r²SCAN predicts that monoclinic barium silver zinc fluoride (BaAgZnF7) (P21/c, no. 14) has a slope of E_g versus pressure of -5.9 meV/GPa, a theoretical dE_g/d ln V of 0.35 eV, a theoretical direct band gap deformation potential ∂E_g,dir/∂ln V of 0.34 eV, a d ln μ/d ln V of the magnetic moment μ of 0.00 and an inverse volume compressibility of 58.9 GPa.

r2SCAN+rVV10 gives triclinic IO3 (P-1, no. 2) a ratio of bulk modulus to shear modulus of 2.19, a longitudinal acoustic velocity of 3.81 km s⁻¹, a transverse speed of sound of 2.03 km s⁻¹, a mean acoustic wave velocity of 2.27 km s⁻¹, a Debye temperature T_D of 284 K and a minimum lattice thermal conductivity κ_min of 0.78 W/mK.